Calculated properties

## 2H-AlCuO₂
PBE+D3(BJ)+U results
lowest zone-centre optic mode frequency (negative when imaginary): 60.99 1/cm